DFT results

According to r²SCAN+rVV10, sphalerite-structure GaN:(Zn,Ti) with 4.17 at.% Zn and 4.17 at.% Ti relative to all cations (fully relaxed, single Ga44Zn2Ti2N48 SQS) has an average AIM (Bader) charge of Ga of 1.65 e, an average AIM (Bader) charge of Ti of 2.04 e, an average AIM (Bader) charge of Zn of 1.11 e and an average AIM (Bader) charge of N of -1.65 e.

At the r²SCAN level, a random wurtzite Ga0.917In0.083N alloy shows a mean Bader partial charge of Ga of 1.66 e, a mean Bader partial charge of In of 1.58 e and a mean Bader partial charge of N of -1.66 e.

At the r²SCAN+rVV10 level, Ca/Ti co-substituted wurtzite GaN with cation-site fractions of 16.7% Ca and 16.7% Ti ((0001) film, 0% epitaxial strain, one Ga32Ca8Ti8N48 SQS supercell) shows an average AIM (Bader) charge of Ga of 1.64 e, an average AIM (Bader) charge of Ca of 1.45 e, an average AIM (Bader) charge of Ti of 2.02 e and an average AIM (Bader) charge of N of -1.67 e.

According to r²SCAN+rVV10, rocksalt GaN co-doped with 8.33% Mg on the cation sublattice and 8.33% O on the anion sublattice (fully relaxed, single Ga44Mg4N44O4 SQS) has an average AIM (Bader) charge of Ga of 1.76 e, an average AIM (Bader) charge of Mg of 1.73 e, an average AIM (Bader) charge of N of -1.78 e and an average AIM (Bader) charge of O of -1.50 e.

At the r²SCAN+rVV10 level, wurtzite-structure GaN with 41.7% of its cation sites occupied by Lu (fully relaxed, single Ga28Lu20N48 SQS) shows an average AIM (Bader) charge of Ga of 1.62 e, an average AIM (Bader) charge of Lu of 1.93 e and an average AIM (Bader) charge of N of -1.75 e.

At the r²SCAN+rVV10 level, Zn/Si co-substituted wurtzite GaN with cation-site fractions of 8.33% Zn and 8.33% Si ((0001) film, -2% epitaxial strain, one Ga40Zn4Si4N48 SQS supercell) shows an average AIM (Bader) charge of Ga of 1.68 e, an average AIM (Bader) charge of Zn of 1.12 e, an average AIM (Bader) charge of Si of 3.15 e and an average AIM (Bader) charge of N of -1.75 e.

At the r²SCAN+rVV10 level, polar orthorhombic (Pca21) Hf0.5Zr0.5O2 with Ga on 6.25% of the cation sites and compensating vacancies on 1.56% of the O sites ((001) film at 0% biaxial strain, one quasi-random Hf15Zr15Ga2O63 cell) shows an average AIM (Bader) charge of Ga of 2.01 e, an average AIM (Bader) charge of Hf of 2.73 e, an average AIM (Bader) charge of Zr of 2.69 e and an average AIM (Bader) charge of O of -1.35 e.

At the r²SCAN+rVV10 level, P21/c monoclinic ZrO2 with cation-site Ga (3.12%) and anion-site F (1.56%) (fully relaxed, single Zr31GaO63F SQS) shows an average AIM (Bader) charge of Ga of 2.03 e, an average AIM (Bader) charge of Zr of 2.68 e, an average AIM (Bader) charge of O of -1.34 e and an average AIM (Bader) charge of F of -0.80 e.